DFT-r2SCAN predicts that a freestanding [100]-oriented nanowire, 0.43 nm in diameter, of RhSi (Pnma, #62) (6 atoms per unit cell, composition Rh₃Si₃) has a fraction of bulk bonds broken in the ideal cut (bond cutoff 2.89 Å) of 50 % and a share of atoms with fewer nearest neighbours than in the bulk (ideal cut) of 100 %.